First-principles data

When the (100) facet of ordered Si$_{1.5}$Ge$_{0.5}$C (space group Imm2) (thickness t = 4.8 Å) is calculated with DFT (PBEsol), the DOS within ~0.2 eV of E$_{F}$ is 0.501 states/eV per atom.